Within optB88-vdW//rev-vdW-DF2, the reaction CH2C(CH)CH* → CH2CCH* + CH* on Al/Ru-terminated RuAl(110) (remark: the same calculation in rev-vdW-DF2 missed its lab check) is found to have an activation barrier relative to the adsorbed reactant of 0.24 eV.
the reaction Al(iPr-amd)I2* → Al(iPr-amd)I* + I* on Al/Cu-terminated θ-CuAl2(101) (iPr-amd: N,N'-diisopropylacetamidinate) was studied in RPBE//rev-vdW-DF2 (remark: the reactant is unbound in this method, so this means little; the top lies below the separated reactants or products), where its activation barrier relative to the adsorbed reactant equals -0.10 eV.
Within optB88-vdW//rev-vdW-DF2, the reaction Ir(MeCp)(cod)* → Ir(cyclo[C(CH2)CHCHCHCH])(cod)* + H* on Ir(211) precovered with 1.1 (MeCp) per nm² (1.82 nm² cell, cod: 1,5-cyclooctadiene) (remark: the same calculation in rev-vdW-DF2 missed its lab check on clean surfaces' barriers; an adsorbate's ring lies on the surface, and has nearly left its metal) is found to have an activation barrier relative to the adsorbed reactant of 0.57 eV.
Within r²SCAN+rVV10//rev-vdW-DF2, the reaction ZrCp2Cl2* → ZrCp2Cl* + Cl* on Al-terminated D023-ZrAl3(110) (remark: the same calculation in rev-vdW-DF2 missed its lab check; the barrier may be too low, as DFT didn't follow the whole path) is found to have an activation barrier relative to the adsorbed reactant of 0.43 eV and an apparent activation energy relative to the gas-phase reactant of -0.61 eV.
the reaction Ru(hfac)2(CO)2* → Ru(CF3C(O)CC(CF3)O)(hfac)(CO)2* + H* on Ru(0001) precovered with 0.6 hfac per nm² (1.59 nm² cell, hfac: hexafluoroacetylacetonate) was studied in optB88-vdW//rev-vdW-DF2 (remark: the same calculation in rev-vdW-DF2 missed its lab check on clean surfaces' barriers; an adsorbed state may be short-lived), where its activation barrier relative to the adsorbed reactant equals 0.95 eV.
the reaction Rh(hfac)(CO)2* → Rh(CO)2* + hfac* on Rh(111) precovered with 0.6 hfac per nm² (1.57 nm² cell, hfac: hexafluoroacetylacetonate) was studied in rev-vdW-DF2 (remark: this method missed its lab check on clean surfaces' barriers; the saddle is mainly another motion than the bond's breaking), where its activation barrier relative to the adsorbed reactant equals 0.83 eV, its apparent activation energy relative to the gas-phase reactant equals -2.41 eV and its ΔΔE_TS (covered − clean, each vs. gas phase) equals 0.11 eV.
the reaction AlH3(N(CH3)3)* → AlH2(N(CH3)3)* + H* on Al/Cu-terminated η2-CuAl(001) (axes b < c < a) was studied in rev-vdW-DF2 (remark: this method missed its lab check), where its activation barrier relative to the adsorbed reactant equals 0.64 eV and its apparent activation energy relative to the gas-phase reactant equals -1.54 eV.
dissociation of adsorbed C2H4 into CH2CH* and H* on Al-terminated NiAl(100) was studied in optB88-vdW//rev-vdW-DF2 (remark: the same calculation in rev-vdW-DF2 missed its lab check), where its activation barrier relative to the adsorbed reactant equals 1.32 eV and its apparent activation energy relative to the gas-phase reactant equals -0.53 eV.